Calculated properties

| Formula | Space group | System | Functional | Remark | Result |
|---|---|---|---|---|---|
| α-cristobalite SiO<sub>2</sub>(101) with 4.9 single silanols per nm², after adding 2.5 HF per nm² | - | one impact of a neutral 50 eV Ar atom, incident along the normal, aimed at a point 0.1 Å from the highest Si atom, on a line that passes 0.65 Å from F 0.4 Å above the top and 0.10 Å from Si 1.1 Å below the top, slab at 0 K, at the moment of the greatest force on the projectile | r²SCAN | not checked against measurements; one trajectory, not a mean | system potential energy measured from that of the unperturbed target and the free projectile 14.98 eV |
| 2H-aluminum nitride | - | pair made of a Hf substitutional on Al and a Be substitutional on Al, in its lowest form at each charge | r²SCAN | not checked against measurements | lowest principal elastic dipole moment at charge +1 and E<sub>F</sub> = E<sub>v</sub> (positive sign: defect expands the lattice) 4.9 eV; middle principal elastic dipole moment at charge +1, Fermi level at VBM (sign convention: positive expands the crystal) 5.4 eV; P<sub>max</sub>(q = +1, E<sub>F</sub> = E<sub>VBM</sub>), largest eigenvalue of the elastic dipole tensor (positive = expansion) 12.4 eV |
| monoclinic zirconia | - | Cl substitutional on O, on the O site with 3 Zr neighbours at a mean 2.09 Å, net spin 1 μB at charge +2 and 0 μB at charge +1 | r²SCAN | one charge is never the lowest (negative U); one charge would lose its carrier to a band; such values missed their lab check | accepting-mode phonon energy ħΩ for charge state +2, along the +2/+1 configuration coordinate 23 meV; Franck–Condon shift d<sub>FC</sub> in charge state +1, from the geometry of charge state +2 1.02 eV; Huang–Rhys factor in charge state +1, starting from the geometry of charge state +2 27; accepting-mode phonon energy ħΩ for charge state +1, along the +2/+1 configuration coordinate 31 meV; FWHM at 0 K of the luminescence from electron capture by a centre of charge +2 0.54 eV |
| zirconium diboride | #191 | (11-20) facet, AlB2-type structure, 15.8 Å slab, with a stepped cut in a cell of 5.49 × 7.10 Å, on one of the slab's two faces, for the B atom 2.44 Å below the outermost atom | r²SCAN | - | q<sub>Bader</sub> -0.76 e; d<sub>min</sub>(B-B) 1.766 Å |